| Crystal | Case | Theory | Remark | Result |
|---|---|---|---|---|
| am-InGaZnO4 with a surface OH concentration of 6.9 per nm² | N atom (in C12H33N4Zr; bonded to H, 2 C and Zr) of reacted Zr(NEtMe)4 (turned into C12H33N4Zr (with H from the slab, on Ga and O)), at a coverage of 0.43/nm² | r2SCAN+rVV10 | one small patch, and a learned potential made the glass; the surface is metastable, as it has a lower form; other products may be lower | bond distance R(N–H) 1.02 Å; min. N-C bond distance 1.47 Å; longest N–C bond 1.48 Å; bond distance R(N–Zr) 2.44 Å; height above the topmost non-hydrogen atom of the adsorbate-free surface 1.1 Å |
| bare (0001) surface of β-Si3N4 | reaction HfCl4 → HfCl3* + Cl* (dissociative adsorption), A = 1.50 nm² per surface cell | RPBE//r2SCAN+rVV10 | r2SCAN+rVV10 missed its lab check on barriers; a higher saddle may lie on the way; other bonds change too; the saddle covers only a later part of the step; the saddle covers only part of the step | energy barrier of the reverse step 2.14 eV |
| wet-etch step in which aqueous HF2⁻ breaks the Si-O bond of the SiO2 cluster model Si(OSiH3)(OH)2-OSiH3 | 1 explicit waters beyond the reactants, c(etchant) = 1 mol/L, associative | ωB97M-V/C-PCM//B3LYP-D4 | this method missed its lab check; the change with temperature is unreliable; with so few waters the barrier may be far off | log₁₀(k_TST/s⁻¹) per bond (80 °C, [etchant] = 1 M) 5.3 |
| amorphous Ga-Zn-O with Ga:Zn = 1:2 | O atom (neighbours Zn at 1.89 Å (which has 4 O), Zn at 1.92 Å (4 O), Zn at 2.00 Å (4 O), Zn at 2.13 Å (3 O); 3.31 Å from the defect) at an O vacancy (charge 0; the missing O was bonded to 1 Ga and 2 Zn; nearest metals Zn at 1.6 Å, Zn at 1.6 Å, Ga at 1.6 Å, Zn at 3.3 Å and Zn at 3.4 Å) | r2SCAN with half a core hole | such values missed their lab check; a learned potential made the glass | O K-edge XAS onset shift vs. the same atom in the defect-free structure 0.29 eV; change in oxygen K-edge X-ray absorption centroid energy from that of the same atom without the defect 0.12 eV |